According to r²SCAN, wurtzite ZnO with Mg on 75% of the cation sites (stress-free, one quasi-random Mg36Zn12O48 cell) (remark: not checked against measurements) has a square of the thickness-mode electromechanical coupling factor k_t of 21.5 %.